crystal & symmetry & method & remark & heat of formation [eV atom⁻¹] \\
\hline
In5P2Sb3 & Immm & r²SCAN & - & 0.0 \\
monoclinic BrGa$_{2}$I & #12 & r2SCAN+D3(BJ) & - & -0.7 \\
tetragonal CoPdSi$_{4}$ & #123 & PET-OMat-S (machine-learned potential) & - & -0.4 \\
monoclinic HfZrO$_{4}$ (HZO) & #14 & DFT-LDA & doubtful: it includes the strain energy of another functional's geometry & -3.8 \\
orthorhombic AuSr$_{4}$Zn$_{3}$ & #25 & GGA-PBEsol & - & -0.3 \\
monoclinic Ca$_{2}$Cu$_{2}$LaScSe$_{6}$ & #6 & GGA-PBEsol & - & -1.5 \\
trigonal S$_{5}$Te$_{3}$TiV$_{3}$ & #156 & DFT-LDA & doubtful: it includes the strain energy of another functional's geometry & -0.9 \\
Co2Rh4Ni5 & P-1 & DFT-LDA & doubtful: it includes the strain energy of another functional's geometry & 0.1 \\
monoclinic Br$_{6}$C$_{6}$ & #14 & PET-MAD-S 1.6+D3(BJ) (machine-learned potential) & - & 0.0 \\
tetragonal Al$_{2}$MnSi & #139 & HSE & doubtful & 0.0 \\
monoclinic HgNaSe & #12 & r²SCAN & doubtful: it includes the strain energy of another functional's geometry & -0.7 \\
KDyO2 & R-3m & SevenNet-0 (machine-learned potential) & - & -2.8 \\
Ca2CrO3Br & P4/nmm & r²SCAN & not the ground state; doubtful: it includes the strain energy of another functional's geometry & -2.8 \\
orthorhombic CdCsLuS$_{3}$ & #63 & optB88-vdW & - & -1.6 \\
Zn2GeTiP4 & I-4 & SevenNet-0 (machine-learned potential) & - & -0.3 \\
D019 Ti3In & P63/mmc & r²SCAN & - & -0.2 \\